Computed values

bare Ru(0001), reaction HfCpCl3 → Hf(C5H5)Cl2* + Cl* (HfCpCl3 = trichloro(cyclopentadienyl)hafnium), 1.01 nm² cell by r²SCAN+rVV10 → Bader charge on the reacting Ru atom in the transition state -0.12 e, Bader charge on the reacting Hf atom in the transition state 1.99 e, Bader charge on the reacting Cl atom in the transition state -0.54 e